First-principles data

a-InGaZnO4, Ga atom (bonded to 4 O; to 5 O without the defect; 2.75 Å from the defect) at interstitial H (charge +1; as a hydroxyl; nearest metals Zn at 2.2 Å, Ga at 2.4 Å, In at 2.7 Å, Ga at 2.8 Å and In at 2.9 Å) by LAK on r²SCAN geometries (remark: such values missed their lab check; a learned potential made the glass) → ⁷¹Ga NMR quadrupolar coupling parameter C_Q -21.7 MHz
amorphous In-Ga-Zn oxide (In:Ga:Zn = 2:2:1), Ga atom (bonded to 4 O; 3.59 Å from the defect) at interstitial H (charge -1; as a hydroxyl; nearest metals Zn at 2.4 Å, Ga at 2.5 Å, In at 2.5 Å, In at 3.0 Å and Ga at 3.2 Å) by DFT (r2SCAN) (remark: such values missed their lab check; a learned potential made the glass; it may ionize in a larger cell; metals trap two of the electrons, and in HSE06 such forms are almost never as stable as charge +1) → ⁷¹Ga NMR quadrupolar coupling parameter C_Q 11.0 MHz, quadrupolar asymmetry parameter ηQ 0.28
a-Ga2O3, Ga atom (bonded to 4 O; 3.39 Å from the defect) at an O vacancy holding two H (charge 0; as two H on metals; the missing O was bonded to 3 Ga; nearest metals Ga at 1.6 Å, Ga at 1.8 Å, Ga at 2.7 Å, Ga at 2.8 Å and Ga at 3.4 Å) by HSE06 on r²SCAN geometries (remark: such values missed their lab check; a learned potential made the glass) → ⁷¹Ga NMR quadrupolar coupling parameter C_Q 36.3 MHz